Simulation summary

Formula & System & Theory & Remark & Cation layer 1 effective coordination number (layers numbered from the surface, mean of top and bottom) & Cation layer 2 effective coordination number (layers numbered from the surface, mean of top and bottom) & Cation layer 3 effective coordination number (layers numbered from the surface, mean of top and bottom) \\
\hline
a free-standing (001) film of 6 cation layers cut from monoclinic (P21/c) HfO2 & with 1 × (O replaced by NH) on each face per 26 Å² cell & r2SCAN+rVV10 & not checked against measurements & 5.0 & 6.4 & 6.6 \\
a free-standing (-111) film of 5 cation layers cut from monoclinic (P21/c) Hf0.5Zr0.5O2 & Hf and Zr in alternate planes, with 1 HCl taken up on each face per 44 Å² cell & r2SCAN+rVV10 & not checked against measurements & 6.3 & 6.8 & 6.7 \\